Crystal & System & Functional & Remark & Result \\
\hline
amorphous In-Ga-Zn oxide (In:Ga:Zn = 10:1:1) & In atom (neighbours O at 2.09, 2.10, 2.16, 2.16 and 2.30 Å; nearest metal Ga at 3.01 Å), defect-free, quenched sample 6 & r²SCAN ΔSCF & not checked against measurements; a learned potential made the glass & core-electron binding energy shift ΔCEBE of In 3d from the In mean in the defect-free film 0.17 eV \\
amorphous Al2O3 on amorphous In3GaZn2O8 & In atom (bonded to 4 O at 1.99 to 2.23 Å; 2.6 Å from the defect's centre; 7.2 Å into the amorphous In3GaZn2O8 from the other interface) at an O vacancy (charge +2; 5.2 Å into the amorphous In3GaZn2O8 from the interface) in a stack & r²SCAN ΔSCF on HSE06 geometries & atoms' shifts narrowly missed their lab check; one small model of the interface; includes a wider rearrangement of the stack & defect-induced shift in the In 3d binding energy of the same atom 0.78 eV \\
amorphous In-Zn oxide (In:Zn = 1:1) & metal with a share of the trapped electrons at interstitial H (charge -1; with two electrons trapped on metals) & HSE06 ΔSCF on r²SCAN geometries & not checked against measurements; a learned potential made the glass; without the cell's charged background, about 0.2 eV higher per unit of positive charge; most sites may ionize in a larger cell; some sites aren't minima in HSE06; most sites include a lasting rearrangement of the glass; most sites are probably less stable than at charge +1 & In 3d BE shift vs. the defect-free film's In mean (average of 38 In sites) -0.46 eV; In 3d binding energy minus its mean value in the defect-free film (minimum over 38 In sites) -1.18 eV; In 3d core-level binding energy shift relative to the In average in the defect-free film (maximum over 38 sites where the atom is In) 0.04 eV; mean In 3d core-level binding-energy shift over the 12 sites bonded to 3 O (relative to the In mean in the defect-free film) -0.49 eV; mean In 3d core-level binding-energy shift over the 19 sites bonded to 4 O (relative to the In mean in the defect-free film) -0.43 eV; mean In 3d core-level binding-energy shift over the 7 sites bonded to 5 O (relative to the In mean in the defect-free film) -0.46 eV \\
amorphous SiO2 film on amorphous InGaZnO4 & In atom (bonded to 4 O at 1.99 to 2.42 Å and 1 N at 2.17 Å; bonded to the added N; 0.5 Å into the amorphous SiO2 from the interface) at an O vacancy with added N (charge -1; at the interface) in a stack & r²SCAN ΔSCF on HSE06 geometries & atoms' shifts narrowly missed their lab check; one small model of the interface; includes a wider rearrangement of the stack & defect-induced shift in the In 3d binding energy of the same atom -0.04 eV \\
amorphous In-Ga-Zn-O (In:Ga:Zn = 1:3:6) & random atom, no defects & HSE06 ΔSCF on r²SCAN geometries & not checked against measurements; a learned potential made the glass & average In 3d binding energy shift of 16 sites with respect to the In average in the defect-free film 0.09 eV; In 3d binding energy minus its mean over In atoms in the defect-free film, lowest of 16 sites -0.30 eV; highest of 16 site-resolved indium 3d binding-energy shifts, with the indium mean in the defect-free film taken as zero 0.44 eV; 1σ of the In 3d CLS (N = 16 sites) 0.25 eV; mean In 3d core-level binding-energy shift over the 8 sites bonded to 5 O (relative to the In mean in the defect-free film) 0.07 eV; mean In 3d core-level binding-energy shift over the 7 sites bonded to 6 O (relative to the In mean in the defect-free film) 0.07 eV \\
amorphous In-Zn oxide (In:Zn = 5:1) & In atom (neighbours O at 2.12, 2.14, 2.16, 2.17, 2.19 and 2.28 Å; nearest metal In at 3.13 Å; 2.7 Å from the defect) at interstitial H (charge +1; as a hydroxyl; nearest metals In at 2.6 Å, In at 2.7 Å, In at 2.7 Å, In at 2.8 Å and In at 2.8 Å) & HSE06 ΔSCF on r²SCAN geometries & not checked against measurements; a learned potential made the glass; without the cell's charged background, about 0.2 eV higher per unit of positive charge & core-electron binding energy shift ΔCEBE of In 3d from the In mean in the defect-free film -0.37 eV \\
amorphous In-Ga-Zn oxide (In:Ga:Zn = 3:2:1) & In atom (with a share of the trapped electrons; neighbours O at 2.10, 2.20, 2.27, 2.40 and 2.53 Å; nearest metal In at 3.00 Å; 1.9 Å from the defect) at an O vacancy (charge 0; the missing O was bonded to 3 In and 1 Ga; nearest metals In at 1.9 Å, In at 2.1 Å, In at 2.4 Å, Ga at 2.4 Å and Ga at 3.7 Å) & HSE06 ΔSCF on r²SCAN geometries & not checked against measurements; a learned potential made the glass; it may ionize in a larger cell & core-electron binding energy shift ΔCEBE of In 3d from the In mean in the defect-free film -0.87 eV \\
amorphous In-Ga-Zn oxide (In:Ga:Zn = 4:1:1) & In atom (neighbours O at 2.14, 2.21, 2.21, 2.21, 2.28 and 2.29 Å; nearest metal Ga at 3.05 Å; 3.4 Å from the defect) at interstitial H (charge +1; as a hydroxyl; nearest metals Zn at 2.3 Å, Ga at 2.5 Å, In at 2.6 Å, In at 3.4 Å and In at 3.4 Å) & HSE06 ΔSCF on r²SCAN geometries & not checked against measurements; a learned potential made the glass; includes a lasting rearrangement of the glass; without the cell's charged background, about 0.2 eV higher per unit of positive charge & core-electron binding energy shift ΔCEBE of In 3d from the In mean in the defect-free film 0.10 eV \\
amorphous In-Ga oxide (In:Ga = 2:1) & metal atom (of those within 4 Å) whose 1s level changes most at interstitial H (charge +1) & r²SCAN ΔSCF & not checked against measurements; a learned potential made the glass; without the cell's charged background, about 0.2 eV higher per unit of positive charge; some sites include a lasting rearrangement of the glass & In 3d BE shift vs. the defect-free film's In mean (average of 19 In sites) 0.18 eV; In 3d binding energy minus its mean value in the defect-free film (minimum over 19 In sites) -0.22 eV; In 3d core-level binding energy shift relative to the In average in the defect-free film (maximum over 19 sites where the atom is In) 0.51 eV; mean In 3d core-level binding-energy shift over the 5 sites bonded to 5 O (relative to the In mean in the defect-free film) 0.20 eV; mean In 3d core-level binding-energy shift over the 14 sites bonded to 6 O (relative to the In mean in the defect-free film) 0.17 eV \\
In-Ga-O in the amorphous phase (In:Ga at. ratio 1:1) & In atom (with a share of the trapped electrons; neighbours O at 2.15, 2.18, 2.20 and 2.47 Å; nearest metal Ga at 2.70 Å; 2.86 Å from the defect) at interstitial H (charge -1; as a hydroxyl; nearest metals Ga at 2.3 Å, Ga at 2.5 Å, In at 2.6 Å, Ga at 2.6 Å and In at 2.9 Å) & LAK ΔSCF on r²SCAN geometries & not checked against measurements; a learned potential made the glass; metals trap two of the electrons, and in HSE06 such forms are almost never as stable as charge +1; includes a lasting rearrangement of the glass; without the cell's charged background, about 0.2 eV higher per unit of positive charge & core-electron binding energy shift ΔCEBE of In 3d from the In mean in the defect-free film -0.05 eV \\
amorphous In-Ga-Zn oxide (In:Ga:Zn = 2:1:1) & In atom (with a share of the trapped electrons; neighbours O at 2.13, 2.16, 2.24 and 2.28 Å; nearest metal Zn at 2.85 Å; 1.81 Å from the defect) at an O vacancy (charge 0; the missing O was bonded to 3 In and 1 Zn; nearest metals In at 1.8 Å, Zn at 2.1 Å, In at 2.3 Å, In at 2.3 Å and Ga at 3.3 Å) & LAK ΔSCF on r²SCAN geometries & not checked against measurements; a learned potential made the glass & core-electron binding energy shift ΔCEBE of In 3d from the In mean in the defect-free film -0.34 eV \\
bixbyite-In2O3(001)/a-Al2O3 heterostructure & In atom (bonded to 5 O at 2.10 to 2.39 Å; 2.5 Å from the defect's centre; 1.1 Å into the bixbyite In2O3 from the interface) at an O vacancy (charge +2; 0.1 Å into the amorphous Al2O3 from the interface) in a stack & HSE06 ΔSCF & atoms' shifts narrowly missed their lab check; one small model of the interface; includes a wider rearrangement of the stack & core-level In 3d binding-energy shift (relative to the mean line inside the bixbyite In2O3 without the defect) 1.61 eV \\